First-principles data

SiH2Cl2 adsorbed on hydroxylated wurtzite ZnO(0001), with 5.6 bridging OH per nm², coverage 0.92 per nm², intact
functional: ωB97M-V//r²SCAN+rVV10
remark: not checked against measurements; the slab has an unscreened polarization field; at best metastable, as a reacted form is lower in r2SCAN+rVV10; a bond of the surface opens
adsorbate binding energy E_b (more negative = stronger binding): -1.63 eV

CH2CHCH* dissociation to CHCHCH* + H* at the (111) surface of nickel
functional: rev-vdW-DF2
remark: this method missed its lab check
activation barrier relative to the adsorbed reactant: 0.45 eV